Simulation summary

## gaseous TiFCl3, name: trichlorofluorotitanium
binary-encounter-Bethe (BEB) theory on G0W0 levels//ωB97X-D3(BJ) results
remark: not checked against measurements
15 eV total electron ionisation (EI) cross-section: 1.33 Å²
20 eV total electron ionisation (EI) cross-section: 4.70 Å²
30 eV total electron ionisation (EI) cross-section: 9.28 Å²
50 eV total electron ionisation (EI) cross-section: 13.1 Å²
70 eV total electron ionisation (EI) cross-section: 14.0 Å²
100 eV total electron ionisation (EI) cross-section: 13.7 Å²

## gaseous TiOF2, name: difluorooxotitanium
binary-encounter-Bethe (BEB) theory on G0W0 levels//ωB97X-D3(BJ) results
remark: not checked against measurements
15 eV total electron ionisation (EI) cross-section: 0.259 Å²
20 eV total electron ionisation (EI) cross-section: 1.59 Å²
30 eV total electron ionisation (EI) cross-section: 3.71 Å²
50 eV total electron ionisation (EI) cross-section: 5.88 Å²
70 eV total electron ionisation (EI) cross-section: 6.82 Å²
100 eV total electron ionisation (EI) cross-section: 7.23 Å²